La2Ni (C2/m), (110) surface, 7.0 Å film | r²SCAN (remark: doubtful: the cells may differ in a second way, such as a distortion that only some of them made, so their differences needn't come from the stated change) | work function: 2.64 eV